Calculated properties

Calculations on initially bare amorphous HfO2, after replacing 7.5 O per nm² by S (1.20 nm² cell) with r2SCAN+rVV10 (remark: a rebuilt layer, which a real surface needn't reach; from a provisional projection; one patch of a glass that a learned potential made; the slab may be too thin) yield a mean ICOHP for S-Hf pairs where the added S binds to 2 Hf of -5.36 eV and an avg. S-Hf bond order from ICOBI, added S on 2 Hf of 1.00.